Calculated properties

SbAlO3 in R3m was studied in SevenNet-l3i5+D3(BJ) (machine-learned potential), where its B0 equals 101 GPa.
rhombohedral As1 B3 N2 in R32 was studied in rVV10, where its B0 equals 57 GPa.
monoclinic O7 S1 Sc4 Sr2 in C2/m was studied in MACE-MPA-0 (machine-learned potential), where its B0 equals 116 GPa.
Within PET-MAD-S 1.6 (machine-learned potential), trigonal Au1 Bi1 Pd1 Sn1 in P3m1 is found to have a B0 of 78 GPa.
Within r2SCAN meta-GGA, monoclinic Ag3 Sc3 Se4 Te2 in C2/m is found to have a B0 of 63 GPa.
Ni4Bi2Sb2As3P in P1 was studied in PET-OMat-S (machine-learned potential), where its B0 equals 95 GPa.
rhombohedral Ta5 W3 in R32 was studied in PET-OMAD-S (machine-learned potential), where its B0 equals 222 GPa.
monoclinic Al1 Ga2 Te3 in C2/m was studied in SevenNet-l3i5+D3(BJ) (machine-learned potential), where its B0 equals 22 GPa.